Simulation summary

| crystal | method | Bader charge on the adsorbate (net) [e] | work-function difference between the surface with and without the adsorbate, one adsorbate per 1.21 nm² [eV] | highest harmonic vibrational frequency of the adsorbate [cm⁻¹] |
|---|---|---|---|---|
| CH3O/Ni2Al3(10-11) (Al-terminated) | rev-vdW-DF2 | -0.94 | -0.28 | 3008 |